First-principles data

According to DFT (r2SCAN), Cd2LiGe (F-43m) (at 1.5 GPa) has a volume per atom of 19 Å³ per atom.